First-principles data

[RPBE ΔSCF on r2SCAN+rVV10 geometries] adsorbate-free Co (0001) facet, surface Co atom (bonded to H and 9 Co; level with the adsorbate-free surface's top heavy atom; one of 2 alike) beside the adsorbed product of the step AlHMe2 → AlMe2* + H*, 1.19 nm⁻² coverage (remark: its lab check passed, but had no case like this; the product may have lower forms; about the mean of a spin-split line): Co 2p3/2 binding energy shift relative to the substrate peak = -0.14 eV